MACE-MPA-0 (machine-learned potential) gives TiSi2O6 [C222] (P2 order with 33% unlike pairs) a configurational energy relative to the ordered C222 structure containing 67% unlike pairs of 13.09 meV per atom.